First-principles data

With Boltzmann transport with scattering in proportion to the density of states (r²SCAN's bands fitted to HSE06's, with spin-orbit coupling), we obtain for wurtz-stannite HgCu2SiS4 (temperature: 600, bands: hse06, doping: 19) a Seebeck coefficient α at 600 K for 10¹⁹ cm⁻³ electron doping with relaxation time τ ∝ 1/DOS of -160 uV/K and a S (p = 10¹⁹ cm⁻³, T = 600 K, 1/τ ∝ DOS) of 377 uV/K.